Computed values

We ran r2SCAN on Te at the fcc Cu Σ9 (221)[1-10] symmetric tilt GB (A = 0.77 nm² per solute) (remark: only its sign was checked against measurements) and found that its free-surface minus interface segregation energy per solute atom (Rice-Wang, negative = embrittling), with the most stable site on either fracture surface is -2.65 eV and its change in the Griffith work of interfacial separation due to the solute (most stable site on either fracture surface) is -0.55 J m-2.
We ran scalar-relativistic Hartree-Fock on an isolated pair of neutral As and Ta atoms (lowest electronic state found, spin-unrestricted) (remark: unlike r2SCAN's) and found that its N↑ − N↓ at 1.6 Å separation is 4, its N↑ − N↓ at 1.8 Å separation is 2 and its N↑ − N↓ at 2 Å separation is 2.
When an O atom (bonded to 1 In, 1 Ga and 2 Zn; 2.69 Å from the defect) at an O vacancy (charge +2; the missing O was bonded to 1 In and 2 Ga; nearest metals Ga at 2.2 Å, In at 2.6 Å, Ga at 3.0 Å, Zn at 3.4 Å and In at 3.5 Å) in a-In–Ga–Zn–O with cation ratio In:Ga:Zn = 1:3:2 is calculated with HSE06 on r2SCAN geometries (remark: such values missed their lab check; a learned potential made the glass; includes a lasting rearrangement of the glass), the ¹⁷O quadrupolar coupling constant C_Q is -3.27 MHz.
When F on O's site next to a vacancy of O in HfO2 [Pca21] (in the lowest form on its migration path) is calculated with HSE06 (remark: the pair may not be bound; a rival form or path lies close; not checked against measurements), the lowest principal value of the elastic dipole tensor for q = +3, EF = E_VBM (positive = expansive) is -3.5 eV, the second-largest principal value of the elastic dipole tensor Pij at q = +3 with the Fermi level at the valence band edge (positive sign for expansion) is 5.3 eV and the maximum eigenvalue of the elastic dipole tensor Pij for q = +3 and EF = E_VBM (positive = expansive) is 7.8 eV.
We ran LAK on r2SCAN geometries on an O atom (bonded to 4 In; 3.31 Å from the defect) at interstitial H (charge -1; as a hydroxyl; nearest metals In at 2.3 Å, In at 2.6 Å, In at 2.7 Å, In at 2.8 Å and In at 3.0 Å) in amorphous In2O3 (remark: such values missed their lab check; a learned potential made the glass; it may ionize in a larger cell; metals trap two of the electrons, and in HSE06 such forms are almost never as stable as charge +1; includes a lasting rearrangement of the glass) and found that its ¹⁷O quadrupolar coupling constant C_Q is -1.15 MHz.
When an AbA-CbC-stacked antiparallel bilayer with MoSe2 on top of WSe2 (stacking read from the bottom up, capitals denote anions, lattice-matched by strain, electrostatically doped in a symmetric double-gate geometry, carrier temperature 300 K, ions clamped) is calculated with LDA (remark: not checked against measurements; rough if the carriers fill a light pocket), the EF relative to the VBM (ps = 3×10¹³ cm⁻²) is -27 meV, the EF relative to the VBM (ps = 1×10¹³ cm⁻²) is 16 meV, the EF relative to the VBM (ps = 0.3×10¹³ cm⁻²) is 52 meV, the Fermi-level offset EF − Ec at an n-type sheet carrier concentration of 0.3×10¹³ cm⁻² is -70 meV, the Fermi-level offset EF − Ec at an n-type sheet carrier concentration of 1×10¹³ cm⁻² is -36 meV and the Fermi-level offset EF − Ec at an n-type sheet carrier concentration of 3×10¹³ cm⁻² is -2 meV.
When NaCl-type ZnO with Mg substituting 25% of the cations (fully relaxed Zn36Mg12O48 supercell, one special quasi-random structure) is calculated with r2SCAN+rVV10 (remark: this method missed its lab check), the relative energy (wurtzite phase = 0) is 49.4 meV per formula unit.
We ran harmonic transition-state theory on optB88-vdW//rev-vdW-DF2 on the reaction CH3* → CH2* + H* on Al/Ni-terminated NiAl(110) precovered with 5.3 CH3 per nm² (surface cell area 0.94 nm²) (remark: the same calculation in rev-vdW-DF2 missed its lab check on clean surfaces' barriers) and found that its log10 of the rate constant of the forward reaction in s⁻¹ at 200 °C is 4.0, its log10 of the rate constant of the forward reaction in s⁻¹ at 300 °C is 5.6, its log10 of the rate constant of the forward reaction in s⁻¹ at 400 °C is 6.7 and its base-10 logarithm of the per-site reverse rate constant in s⁻¹ at 300 °C and unit coverages is 6.9.
When the H3O⁺-promoted hydrolysis of the Si–N bond of the Si3N4 model cluster Si(OH)3-NHSi(OH)3 in water (3 additional explicit water molecules, 1 M etchant, associative mechanism) is calculated with ωB97M-V/SMD//B3LYP-D4 (remark: this method missed its lab check), the electronic energy of the reactant complex relative to the isolated reactants is -57.6 kJ mol⁻¹, the ΔE‡_el (separated reactants → TS1, Si-O bond formation) is -39.6 kJ mol⁻¹, the adduct-intermediate electronic energy measured from the reactants at infinite separation is -57.5 kJ mol⁻¹, the electronic energy ΔEel of the second TS (H transfer with rupture of the Si–N bond) referenced to the infinitely separated reactants is -41.4 kJ mol⁻¹ and the Eel(product complex) − Eel(separated reactants) is -118.3 kJ mol⁻¹.
We ran HSE06 + Boltzmann transport with a constant mean free path on HV2 [I41/amd, No. 141] (r²SCAN geometry) (remark: not checked against measurements) and found that its three-axis-averaged transverse orbital Δρ/ρ(0) at Bℓ = 100 T nm (ℓ the mean free path) is 1.8 %, its three-axis-averaged transverse orbital Δρ/ρ(0) at Bℓ = 1000 T nm (ℓ the mean free path) is 42 %, its orbital LMR at B × MFP = 100 T nm (mean of three axes) is 0.91 % and its orbital LMR at B × MFP = 1000 T nm (mean of three axes) is 15 %.
When an O atom (neighbours Ga at 1.81 Å (which has 5 O), In at 2.06 Å (5 O), In at 2.10 Å (5 O); 2.47 Å from the defect) at interstitial H (charge -1; as H on metal; nearest metals Ga at 1.7 Å, In at 2.0 Å, Ga at 3.3 Å, In at 3.3 Å and In at 3.4 Å) in amorphous In-Ga oxide (In:Ga = 1:1) is calculated with HSE06 on r2SCAN geometries (remark: such values missed their lab check; a learned potential made the glass; usually not the lowest form at this charge; the sign means little, as η is near 1), the ¹⁷O quadrupolar coupling constant C_Q is 5.16 MHz and the asymmetry ηQ of the quadrupole coupling tensor is 0.97.
We ran HSE06 on the F_N–V_Ga pair in GaN (charge +2, spin 3/2, about Cs symmetry, nucleus: Ga with 4 N at 1.93 to 1.94 Å, 1.93 Å from the atom with the most spin, mean of 2 alike, the higher in isotropic coupling's size of 2 such) (remark: a state with opposed spins is lower; the ground state is unsure) and found that its nuclear quadrupole coupling constant (NQCC) of gallium-69 is 8.47 MHz, its asymmetry of the EFG tensor is 0.77, its Voronoi atomic spin population ρ is -0.004 electrons, its PAW-sphere s spin population of the atom is -0.006 electrons, its PAW-sphere p spin population of the atom is -0.011 electrons and its atomic d spin population ρd (PAW sphere) is 0.010 electrons.
When the H_O substitutional defect in an Pt(111)/amorphous HfO2/Pt(111) metal-insulator-metal stack (1.9 angstrom from the electrode's outer atomic plane at interface no. 1, bonding partners 2 Hf and 1 Pt, 9.9×10¹³ per square centimetre) is calculated with r2SCAN (remark: one site in one model; the defect moves or rebonds away from this site; includes a wider rearrangement of the stack; only its sign was checked against measurements), the change in electron barrier height, ΔΦB,n (positive = higher EWF) is -0.23 eV.
When gaseous BMe(PH3) (name: methyl(phosphine)boron) is calculated with binary-encounter-Bethe (BEB) theory on Hartree-Fock orbitals with an ωB97M-V threshold (remark: not checked against measurements; a ground state's spin is unsure), the electron-impact ionisation rate coefficient for Maxwellian electrons at kT = 2 eV is 1.1e-15 m³/s, the electron-impact ionisation rate coefficient for Maxwellian electrons at kT = 3 eV is 5.2e-15 m³/s, the electron-impact ionisation rate coefficient for Maxwellian electrons at kT = 5 eV is 2.2e-14 m³/s and the electron-impact ionisation rate coefficient for Maxwellian electrons at kT = 10 eV is 8.8e-14 m³/s.
When a Ga atom (bonded to 6 O; 2.42 Å from the defect) at interstitial H (charge +1; as a hydroxyl; nearest metals In at 2.3 Å, Ga at 2.4 Å, In at 2.5 Å, Ga at 2.6 Å and Ga at 2.9 Å) in amorphous-phase InGaZnO4 is calculated with LAK on r2SCAN geometries (remark: such values missed their lab check; a learned potential made the glass), the C_Q (e²qQ/h) of ⁷¹Ga is 6.4 MHz.
We ran rev-vdW-DF2//r2SCAN+rVV10 on SiCl4 adsorbed on Si(100)-(2×1), with one H on each dimer atom (coverage 0.85 per nm², intact) (remark: not checked against measurements) and found that its adsorption energy (negative if bound) is -0.30 eV.